Calculated properties

Compound	Symmetry	Case	Theory	Result
BaMnV2O8 (barium manganese vanadium oxide)	C2/c, #15	temperature: 300	Boltzmann equation in r2SCAN+U	mean relative phonon linewidth at 300 K (BTE, r2SCAN+U) 2.42 %; relative contribution of phonon coherences to the lattice thermal conductivity at 300 K (BTE, r2SCAN+U) 14.81 %
Mg6ZnMnO8 (magnesium zinc manganese oxide)	P4/mmm, #123	-	Boltzmann equation in r2SCAN+U	mean relative phonon linewidth at 300 K (BTE, r2SCAN+U) 1.44 %
MgFeCrO4 (magnesium iron chromium oxide)	P4122, #91	temperature: 300	Boltzmann equation in r2SCAN+U	mean relative phonon linewidth at 300 K (BTE, r2SCAN+U) 0.55 %; relative contribution of phonon coherences to the lattice thermal conductivity at 300 K (BTE, r2SCAN+U) 1.65 %
Ca2TaMoO6	P21/c	temperature: 300, grain: 20	Boltzmann equation in r2SCAN+U	mean relative phonon linewidth at 300 K (BTE, r2SCAN+U) 1.87 %; relative contribution of phonon coherences to the lattice thermal conductivity at 300 K (BTE, r2SCAN+U) 8.47 %